{"compound": "gas-phase dissociative ionization e⁻ + tBuNH2 → tBu⁺ + NH2 + 2 e⁻", "system": "parent molecule: tert-butylamine", "method": "B2GP-PLYP-D3(BJ)//ωB97X-D3(BJ)", "remark": "this method's mean absolute error is over its lab check's limit", "thermodynamic threshold energy at 0 K [eV]": 10.20}
{"compound": "gas-phase dissociative ionization e⁻ + VO(OMe)2 → VO(OMe) + OCH3⁺ (rearranged) + 2 e⁻", "method": "ωB97M-V//ωB97X-D3(BJ)", "remark": "not checked against measurements; unsure, as CCSD(T) disagrees", "thermodynamic threshold energy at 0 K [eV]": 11.27}
{"compound": "gas-phase ion-pair formation e⁻ + InMe2(SiH3) → InMe2⁺ + SiH3⁻ + e⁻", "method": "PBE0-D3(BJ)//ωB97X-D3(BJ)", "remark": "not checked against measurements", "thermodynamic threshold energy at 0 K [eV]": 7.09}
{"compound": "the gas-phase ion-pair formation e⁻ + SnMeCl2 → SnMeCl⁺ + Cl⁻ + e⁻", "method": "r2SCAN-D4//ωB97X-D3(BJ)", "remark": "not checked against measurements", "thermodynamic threshold energy at 0 K [eV]": 7.52}
{"compound": "gas-phase dissociative ionization e⁻ + GaH3(thf) → GaH2(thf)⁺ + H + 2 e⁻", "system": "thf: tetrahydrofuran", "method": "CCSD(T)//ωB97X-D3(BJ)", "remark": "not checked against measurements", "thermodynamic threshold energy at 0 K [eV]": 8.77}
{"compound": "the gas-phase dissociative ionization e⁻ + TaOBr2 → TaOBr + Br⁺ + 2 e⁻", "method": "B2GP-PLYP-D3(BJ)//ωB97X-D3(BJ)", "remark": "not checked against measurements; a ground state's spin is unsure", "thermodynamic threshold energy at 0 K [eV]": 16.34}
{"compound": "gas-phase dissociative electron attachment e⁻ + NHEt → NEt + H⁻", "system": "parent molecule: ethylaminyl radical", "method": "B2GP-PLYP-D3(BJ)//ωB97X-D3(BJ)", "remark": "not checked against measurements", "thermodynamic threshold energy at 0 K [eV]": 3.06}
{"compound": "the gas-phase dissociative ionization e⁻ + SiMe3(NHSiMe3) → SiMe3⁺ + NHSiMe3 + 2 e⁻", "method": "PBE0-D3(BJ)//ωB97X-D3(BJ)", "remark": "not checked against measurements", "thermodynamic threshold energy at 0 K [eV]": 10.99}
{"compound": "gas-phase dissociative electron attachment e⁻ + Ga(OEt) → Ga⁻ + OEt", "method": "CCSD(T)//ωB97X-D3(BJ)", "remark": "not checked against measurements; an atom's spin-orbit lowering may be too small; a structure keeps a stray imaginary mode", "thermodynamic threshold energy at 0 K [eV]": 3.88}
{"compound": "gas-phase ion-pair formation e⁻ + Rh(allyl)(CO) → Rh(allyl)⁻ + CO⁺ + e⁻", "method": "ωB97M-V//ωB97X-D3(BJ)", "remark": "not checked against measurements", "thermodynamic threshold energy at 0 K [eV]": 15.92}
{"compound": "reaction SbF4(g) + e⁻ → SbF3⁻(g) + F(g)", "method": "ωB97M-V//ωB97X-D3(BJ)", "remark": "not checked against measurements", "thermodynamic threshold energy at 0 K [eV]": 0.61}
{"compound": "gas-phase dissociative ionization e⁻ + SiMe3(NCO) → SiMe2(NCO) + CH3⁺ + 2 e⁻", "method": "r2SCAN-D4//ωB97X-D3(BJ)", "remark": "not checked against measurements", "thermodynamic threshold energy at 0 K [eV]": 13.80}
{"compound": "gas-phase electron-impact dissociative ionization e + WCl4(NH2) → WCl4⁺ + NH2 + 2e", "method": "B2GP-PLYP-D3(BJ)//ωB97X-D3(BJ)", "remark": "not checked against measurements", "thermodynamic threshold energy at 0 K [eV]": 11.21}
{"compound": "the gas-phase dissociative electron attachment e⁻ + Mo(NtBu)(NH2) → Mo(NH2)⁻ + NtBu", "method": "B2GP-PLYP-D3(BJ)//ωB97X-D3(BJ)", "remark": "not checked against measurements", "thermodynamic threshold energy at 0 K [eV]": 4.50}
{"compound": "electron-induced heterolytic cleavage AsFCl → AsF⁺ + Cl⁻ in the gas phase", "method": "CCSD(T)//ωB97X-D3(BJ)", "remark": "not checked against measurements", "thermodynamic threshold energy at 0 K [eV]": 9.01}
{"compound": "the gas-phase ion-pair formation e⁻ + IrCp(C2H4)2 → IrCp(C2H4)⁻ + C2H4⁺ + e⁻", "method": "r2SCAN-D4//ωB97X-D3(BJ)", "remark": "not checked against measurements", "thermodynamic threshold energy at 0 K [eV]": 11.45}
{"compound": "the gas-phase ion-pair formation e⁻ + ZrF4(SMe2) → ZrF4⁻ + Me2S⁺ + e⁻", "method": "r2SCAN-D4//ωB97X-D3(BJ)", "remark": "not checked against measurements", "thermodynamic threshold energy at 0 K [eV]": 8.54}
{"compound": "gas-phase dissociative ionization e⁻ + Si(nBu)F2 → Si(nBu)F⁺ + F + 2 e⁻", "method": "PBE0-D3(BJ)//ωB97X-D3(BJ)", "remark": "not checked against measurements", "thermodynamic threshold energy at 0 K [eV]": 12.96}
{"compound": "electron-induced heterolytic cleavage WHCl4 → WCl4⁺ + H⁻ in the gas phase", "method": "ωB97M-V//ωB97X-D3(BJ)", "remark": "not checked against measurements", "thermodynamic threshold energy at 0 K [eV]": 9.32}
{"compound": "gas-phase dissociative electron attachment e⁻ + Si(OMe)(OEt) → Si(OEt)⁻ + OCH3", "method": "PBE0-D3(BJ)//ωB97X-D3(BJ)", "remark": "not checked against measurements", "thermodynamic threshold energy at 0 K [eV]": 3.96}
{"compound": "NbF2Cl + Cl⁺ + 2e⁻ channel in the electron ionization of gas-phase NbF2Cl2", "method": "r2SCAN-D4//ωB97X-D3(BJ)", "remark": "not checked against measurements", "thermodynamic threshold energy at 0 K [eV]": 17.26}
{"compound": "electron-induced heterolytic cleavage TiBr3 → TiBr2⁺ + Br⁻ in the gas phase", "method": "ωB97M-V//ωB97X-D3(BJ)", "remark": "not checked against measurements", "thermodynamic threshold energy at 0 K [eV]": 8.43}
{"compound": "gas-phase dissociative ionization e⁻ + MoMeCl5 → MoMeCl4 + Cl⁺ + 2 e⁻", "method": "B2GP-PLYP-D3(BJ)//ωB97X-D3(BJ)", "remark": "not checked against measurements", "thermodynamic threshold energy at 0 K [eV]": 14.43}
{"compound": "the gas-phase dissociative ionization e⁻ + IF → I⁺ + F + 2 e⁻", "method": "PBE0-D3(BJ)//ωB97X-D3(BJ)", "remark": "not checked against measurements", "thermodynamic threshold energy at 0 K [eV]": 12.98}
{"compound": "reaction In(SiCl3)Cl2(g) + e⁻ → In(SiCl3)Cl⁻(g) + Cl(g)", "method": "PBE0-D3(BJ)//ωB97X-D3(BJ)", "remark": "not checked against measurements", "thermodynamic threshold energy at 0 K [eV]": 0.58}
{"compound": "gas-phase dissociative ionization e⁻ + SiMe2(nPr) → SiMe2⁺ + nPr + 2 e⁻", "method": "ωB97M-V//ωB97X-D3(BJ)", "remark": "not checked against measurements", "thermodynamic threshold energy at 0 K [eV]": 10.14}
{"compound": "gas-phase dissociative ionization e⁻ + GaMe2(OMe) → GaMe(OMe)⁺ + CH3 + 2 e⁻", "method": "B2GP-PLYP-D3(BJ)//ωB97X-D3(BJ)", "remark": "not checked against measurements", "thermodynamic threshold energy at 0 K [eV]": 9.63}
{"compound": "electron-induced heterolytic cleavage LaF3 → LaF2⁺ + F⁻ in the gas phase", "method": "PBE0-D3(BJ)//ωB97X-D3(BJ)", "remark": "not checked against measurements", "thermodynamic threshold energy at 0 K [eV]": 8.98}
{"compound": "gas-phase dissociative ionization e⁻ + AlH(NMe2) → Al(NMe2) + H⁺ + 2 e⁻", "method": "ωB97M-V//ωB97X-D3(BJ)", "remark": "not checked against measurements", "thermodynamic threshold energy at 0 K [eV]": 15.07}
{"compound": "the gas-phase ion-pair formation e⁻ + TaCl4(O2CH) → TaCl4⁺ + O2CH⁻ + e⁻", "method": "PBE0-D3(BJ)//ωB97X-D3(BJ)", "remark": "not checked against measurements", "thermodynamic threshold energy at 0 K [eV]": 7.86}
{"compound": "gas-phase DEA pathway of B(NH2)3 with B(NH2)2⁻ as the ionic fragment and NH2 as the neutral fragment", "method": "CCSD(T)//ωB97X-D3(BJ)", "remark": "not checked against measurements", "thermodynamic threshold energy at 0 K [eV]": 5.17}
{"compound": "the gas-phase dissociative electron attachment e⁻ + CH2(SiMe3)2 → (CH3)3SiCH2Si(CH2)(CH3)2⁻ + H", "system": "parent molecule: bis(trimethylsilyl)methane", "method": "ωB97M-V//ωB97X-D3(BJ)", "remark": "not checked against measurements", "thermodynamic threshold energy at 0 K [eV]": 3.22}